With r2SCAN, we obtain for the (010) surface plane of ordered Cd₀.₂Zn₀.₈Te (space group Cm) (t_film = 8.7 Å) a surface energy of 0.29 J/m².

With LDA, we obtain for half-Heusler HfRhAs a calculated band gap of 0.24 eV.